With r2SCAN on HSE06 geometries, we obtain for a substitutional F impurity at the O site paired with an interstitial H atom in α-Al2O3 in R-3c (q = -1, S = 1/2, approximately C1 symmetry) (remark: this charge is never the stable one) a net spin on all the Al atoms of 0.52 electrons, a net spin on all the F atoms of 0.07 electrons, a net spin on all the H atoms of 0.14 electrons and a net spin on all the O atoms of 0.27 electrons.